DFT results

CaMg₅As₄ [P3̄m1, #164] (-1.5% equibiaxial strain in (101̄0)) was studied in PBEsol (remark: without LO-TO splitting), where its ω_max(Γ) equals 286 cm^-1.
Within PBEsol, Fe₇Al₂ [P3̄m1, #164] (pressurized to 9 GPa) is found to have a net magnetic moment μ of 1.39 Bohr magnetons per atom.
Mg₄ZnSe₅ [R3̄m, #166] was studied in PBEsol, where its bulk elastic modulus equals 68 GPa.
Within r2SCAN, β-trisilicon tetranitride (-2% uniaxial deformation along [0001]) is found to have a lattice constant a of 7.633 Å, a unit-cell parameter c of 2.848 Å, a mass density of 3.243 g/cm3, an average nearest-neighbour interatomic distance of 1.723 Å, a shortest Si–X distance (X in the first shell) of 1.721 Å and a maximum first-shell Si–neighbour separation r_max of 1.733 Å. In experiments on unstrained Si3N4 (P63/m), the density is 3.2 g/cm³ (ceramic, hot-pressed, >95% Si3N4). In experiments on unstrained Si3N4 (β, P63/m), a = 7.59, c = 2.9 Å.
VWGe₂Si₂ [P4mm, #99] was studied in HSE03+SOC, where its density of states within about 0.2 eV of the Fermi energy equals 0.269 states/eV per atom.
Within PBEsol, Ga₂AsP [Cm, #8] is found to have a volume of 21.3 A^3/atom.
Within HSE06, cobalt phosphosulphide [Pmn2₁, #31] is found to have a vt (polycrystal) of 5.047 km s⁻¹ and an elastic Debye temperature θD of 697.9 K.
Pb₅S₄Te [P3m1, #156] was studied in PBEsol (remark: doubtful), where its average ε∞ equals 10.09 and its long-wavelength refractive index n∞ averaged over polarisation directions equals 3.177.
Within LDA, Na2HgSe2 [I4/mmm] is found to have a volume of 27.4 A^3/atom.
Li₂LaAlO₄ [I4̄2m, #121] (+1.6% equibiaxial strain in (110)) was studied in r2SCAN+D3(BJ), where its volume equals 11.3 A^3/atom.
Within rVV10, Y₄Ge₂BrCl₃ [Cm, #8] is found to have a bulk elastic modulus of 31 GPa.
Mg₂HgZn₂Te₅ [R3m, #160] was studied in LDA, where its hole effective mass (harmonic mean over directions) equals 0.219 m0.
TaMoAsP [Imm2, #44] was studied in r2SCAN, where its density of states within about 0.2 eV of the Fermi energy equals 0.357 states/eV per atom, its mean Fermi velocity ⟨vF⟩ equals 5.030 10⁵ m/s, its unscreened plasma energy averaged over polarisation directions equals 4.098 eV and its direction-averaged ρλ equals 16.34 10⁻¹⁶ Ω m².
Mg₃Zn₂O₅ [C2/m, #12] (+1.5% equibiaxial strain in (010)) was studied in r2SCAN, where its strain-induced change in total energy equals 4.872 meV/atom and its average in-plane stress (σxx + σyy)/2 (tensile > 0) equals 5.396 GPa.
KSeO₂H [P2₁/m, #11] was studied in r2SCAN (remark: without LO-TO splitting), where its ω_max(Γ) equals 1946 cm^-1.
Within LDA, BaCa₂O₃ [Immm, #71] (remark: doubtful) is found to have a hole effective mass (harmonic mean over directions) of 0.801 m0.